Calculated properties

Calculations on the Li interstitial neighboring a monovacancy in diamond cubic Si in Fd-3m (total magnetic moment 2 μB for q = +1 and 3 μB for q = 0) with DD-r2SCAN + one-dimensional multiphonon theory with HSE06 coupling (remark: the spin is unsure; from an extrapolated curve; such values missed their lab check badly, and real capture can be far faster) yield a direct multiphonon hole capture cross-section at 300 K, charge state 0 of 5.8e-15 cm².
Calculations on the reaction Si-C + HF → Si-F + H-C of one molecule with one Si-C bond in Si42C10O64 model of amorphous silicon oxycarbide containing 9 at.% carbon and no hydrogen (for cleavage of one typical Si–C bond of length 1.89 Å, Si center bound to 2 O and 2 C, departing C bound to 4 Si, angles at C of 82°, 112° and 120° to the bond) with r2SCAN on r2SCAN+rVV10 geometries (remark: not checked against measurements; the glass is a bond-switching model) yield an E(pre-reaction complex) − E(empty glass) − E(free molecule) of -0.23 eV.
Calculations on Si-terminated CoSi2(111) slab carrying adsorbed Co(CH3CH(CH3)NCHCNCH(CH3)CH3) with RPBE//rev-vdW-DF2 (remark: the same calculation in rev-vdW-DF2 missed its lab check) yield a formation energy w.r.t. Co(s) + CH4(g) + NH3(g) + H2(g) of 8.61 eV.
Calculations on Mn on Ga's site in InGaZnO4 in P2/m (Ga and Zn ordered in rows, charge 0, spin 2, about Cs symmetry, nucleus: Ga with 5 O at 1.90 to 2.08 Å, 3.03 Å from the atom with the most spin) with r2SCAN on HSE06 geometries (remark: the isotropic part lacks core polarization; in a test radical the isotropic part was over 25% off the all-electron value) yield an isotropic hf interaction constant a of ⁶⁹Ga of 19.8 MHz and a dipolar hyperfine coupling T(⁶⁹Ga) (A∥ = A_iso + 2T) of 0.98 MHz.
With r2SCAN+rVV10, we obtain for vacancy-compensated Ga-doped ZrO2 (monoclinic, P21/c) with 6.25% Ga on cation sites and 1.56% vacancies on O sites (Zr30Ga2O63 SQS supercell, one configuration, matched to the polar phase's (001) plane at 0% biaxial strain, own lowest-energy orientation) (remark: not checked against measurements) a shortest lattice parameter of the pseudocubic cell of 5.051 Å, a length of the middle pseudocubic axis of 5.261 Å and a long-axis lattice parameter of the pseudocubic cell of 5.282 Å.
With transition-state theory on rev-vdW-DF2//r2SCAN+rVV10, we obtain for the etch step *NbO + *Cl → NbOCl(g) (the Nb is an adatom, and takes Cl from the terrace) on Nb(110) with a terrace Cl coverage of 0.8 nm⁻² (1.23 nm² supercell) (remark: not checked against measurements; its electronic state is in doubt; the products lie above the transition state; the saddle may be that of another motion) a log10(k/s⁻¹) for barrier crossing at 25 °C of 6.1, a log10(k/s⁻¹) for barrier crossing at 250 °C of 8.9 and a log10(k/s⁻¹) for barrier crossing at 600 °C of 10.4.
With scalar-relativistic r2SCAN, we obtain for the isolated neutral Be–Ni diatomic system (sign convention: + for a positive Ni end, state: lowest found) a dipole at 0.8 Å internuclear separation of -2.42 D, a dipole at 0.9 Å internuclear separation of -0.99 D, a dipole at 1 Å internuclear separation of -0.17 D, a dipole at 1.1 Å internuclear separation of 0.29 D, a dipole at 1.2 Å internuclear separation of 0.53 D and a dipole at 1.3 Å internuclear separation of 0.67 D.
Calculations on SiCl2 adsorbed on α-cristobalite SiO2(101) with 2.4 OSiMe3 and 2.4 OH per nm² (coverage 0.61 per nm², intact) with r2SCAN+rVV10 (remark: not checked against measurements; distant slab atoms move, so it may depend on the cell's size; one of several forms of this termination; at best metastable, as a reacted form is lower in r2SCAN+rVV10) yield an energy of adsorption, negative when adsorption is favorable of -0.76 eV.